First-principles data

At the r²SCAN level, Ag substituting for Ge in beta-Ge3N4 in P63/m (8.33% Ag) shows a net spin magnetic moment per cell of 1 μB and a maximum site-projected spin moment of 0.552 μB. According to PET-MAD-S 1.6 (machine-learned potential), rhombohedral Au2 Ba6 Ir1 Pt1 in R3 has an elastic modulus C44 of 14.46 GPa and a VRH Poisson's ratio of 0.339. At the GGA-PBEsol level, the (101) surface of MoCo3Al2 in P4/mmm (13.1 Å film) shows a density of states within about 0.2 eV of the Fermi energy of 0.679 states/eV per atom. According to GGA-PBEsol, orthorhombic Mg1 Pd4 Pt1 in Cmmm has a formation enthalpy of -0.3 eV per atom. According to LDA, a neutral H self-interstitial (Hᵢ) in rhombohedral Br2 H1 Y1 in R3m (28-atom cell, from the pure elements) (remark: doubtful: it includes the strain energy of another functional's geometry) has an E_f of 2.4 eV. According to r²SCAN, trigonal Ge6 Sb1 Sc9 in P3̄1m (far pair) has a shortest Sb–Sb distance of 4.651 Å. According to LDA, a (100)-oriented surface of orthorhombic Ge1 Ti5 in Cmmm (5.8 Å film) has a vacuum work function of 3.8 eV. At the HSE level, a (111)-oriented surface of L12 TiAl₃ (11.4 Å film) shows a computed bandgap energy of 0.0 eV. In experiments on bulk TiAl3 (phase not stated), the band gap is 0 eV (metallic, no gap). At the r²SCAN level, a neutral Ta monovacancy (V_Ta) in trigonal Sn2 Ta1 Ti3 in P3̄m1 (54-atom cell) shows a density of states within about 0.4 eV of the Fermi energy of 0.765 states/eV per atom. At the GGA-PBEsol level, tetragonal Co1 Sc3 Zn2 in P4/mmm shows an electron spin polarization in an energy window around E_F of 2.34 %, a Voigt–Reuss–Hill shear modulus of 48.48 GPa, a Hill Young's modulus E_H of 124.1 GPa, an elastic modulus C11 of 152.3 GPa, an elastic modulus C12 of 59.56 GPa and an elastic modulus C13 of 74.91 GPa. According to PET-OMat-S (machine-learned potential), a (001)-oriented surface of orthorhombic Ge1 Ni1 V1 in Pnma (14.0 Å film) has a surface energy of 2.1 J/m^2. At the GGA-PBEsol level, monoclinic ordered OsSi₀.₅Ge₀.₅ in P2₁ shows a V/N of 14 Å^3/atom. According to PET-OMAD-S (machine-learned potential), the (11-20) surface of Y4Ag2InGa in R-3m (5.1 Å film) has a surface energy of 1.0 J/m^2. According to PET-OMat-S (machine-learned potential), the (010) surface of Na6CdGe2 in C2/m (10.4 Å film) has a surface energy of 0.4 J/m^2. At the GGA-PBEsol level, cubic Au1 Zn2 Zr1 in Fm3̄m shows a density of states within about 0.2 eV of the Fermi energy of 0.503 states/eV per atom, an average Fermi velocity of 4.428 10⁵ m/s, a Voigt–Reuss–Hill shear modulus of 41.94 GPa, a Hill Young's modulus E_H of 114.1 GPa, an elastic modulus C11 of 173.8 GPa and an elastic modulus C12 of 116.8 GPa. According to PET-MAD-S 1.6 (machine-learned potential), orthorhombic Al1 Ba1 Sn3 Sr1 Zn4 in I2₁2₁2₁ has a V/N of 24 Å^3/atom.